Computed values

a-In-Zn-O (cation ratio In:Zn = 2:1), In atom (bonded to 6 O; 2.75 Å from the defect) (the higher in coupling of 2 such) at interstitial H (charge -1; as a hydroxyl; nearest metals In at 2.4 Å, In at 2.7 Å, In at 2.7 Å, In at 2.8 Å and Zn at 2.8 Å) by LAK on r2SCAN geometries (remark: such values missed their lab check, which had only other elements; a learned potential made the glass; the structure isn't a minimum in HSE06; it may ionize in a larger cell; metals trap two of the electrons, and in HSE06 such forms are almost never as stable as charge +1) => nuclear quadrupole interaction constant C_Q(¹¹⁵In) -165 MHz
a-In-Ga-O (cation ratio In:Ga = 2:1), In atom (bonded to 6 O at 2.12 to 2.65 Å), melt-quench model no. 8, without defects by HSE06 on r2SCAN geometries (remark: such values missed their lab check, which had only other elements; a learned potential made the glass) => nuclear quadrupole interaction constant C_Q(¹¹⁵In) -263 MHz
amorphous InGaZnO_x (In/Ga/Zn molar ratio 3/2/1), In atom (bonded to 6 O; to 5 O without the defect; 2.54 Å from the defect) at an O vacancy (charge +2; the missing O was bonded to 2 In and 1 Ga; nearest metals Ga at 2.3 Å, In at 2.5 Å, In at 2.6 Å, Zn at 2.9 Å and In at 3.1 Å) by DFT (r2SCAN) (remark: such values missed their lab check, which had only other elements; a learned potential made the glass) => nuclear quadrupole interaction constant C_Q(¹¹⁵In) 287 MHz, electric field gradient asymmetry parameter 0.14
amorphous In-Zn oxide (In:Zn = 1:3), In atom (bonded to 5 O; 3.29 Å from the defect) at interstitial H (charge +1; as a hydroxyl; nearest metals Zn at 2.3 Å, Zn at 2.4 Å, In at 2.7 Å, Zn at 2.9 Å and Zn at 3.2 Å) by DFT (r2SCAN) (remark: such values missed their lab check, which had only other elements; a learned potential made the glass; includes a lasting rearrangement of the glass) => nuclear quadrupole interaction constant C_Q(¹¹⁵In) -264 MHz, electric field gradient asymmetry parameter 0.78
a-In₂O₃, In atom (bonded to 5 O; 3.30 Å from the defect) at interstitial H (charge -1; as H on metal; nearest metals In at 1.9 Å, In at 2.0 Å, In at 2.8 Å, In at 3.0 Å and In at 3.3 Å) by DFT (r2SCAN) (remark: such values missed their lab check, which had only other elements; a learned potential made the glass; usually not the lowest form at this charge) => nuclear quadrupole interaction constant C_Q(¹¹⁵In) 203 MHz, electric field gradient asymmetry parameter 0.62
a-In-Zn-O (cation ratio In:Zn = 5:1), In atom (with a share of the trapped electrons; neighbours O at 2.11, 2.14, 2.19 and 2.27 Å; nearest metal In at 2.87 Å; 4.05 Å from the defect) at interstitial H (charge -1; as a hydroxyl; nearest metals Zn at 2.5 Å, Zn at 2.6 Å, In at 2.7 Å, In at 2.7 Å and In at 2.8 Å) by DFT (r2SCAN) (remark: such values missed their lab check, which had only other elements; a learned potential made the glass; it may ionize in a larger cell; metals trap two of the electrons, and in HSE06 such forms are almost never as stable as charge +1) => nuclear quadrupole interaction constant C_Q(¹¹⁵In) 194 MHz, electric field gradient asymmetry parameter 0.28
amorphous InGaZnO_x (In/Ga/Zn molar ratio 4/1/1), In atom (bonded to 5 O; to 6 O without the defect; 2.00 Å from the defect) at an O vacancy (charge +2; the missing O was bonded to 4 In; nearest metals In at 2.0 Å, In at 2.6 Å, In at 2.6 Å, In at 2.7 Å and In at 3.6 Å) by HSE06 on r2SCAN geometries (remark: such values missed their lab check, which had only other elements; a learned potential made the glass; includes a lasting rearrangement of the glass) => nuclear quadrupole interaction constant C_Q(¹¹⁵In) -259 MHz
amorphous In-Ga oxide (In:Ga = 3:1), In atom (bonded to 6 O; 3.98 Å from the defect) at interstitial H (charge -1; as H on metal; nearest metals Ga at 1.6 Å, Ga at 2.9 Å, In at 2.9 Å, In at 3.0 Å and Ga at 3.2 Å) by LAK on r2SCAN geometries (remark: such values missed their lab check, which had only other elements; a learned potential made the glass; usually not the lowest form at this charge) => nuclear quadrupole interaction constant C_Q(¹¹⁵In) -173 MHz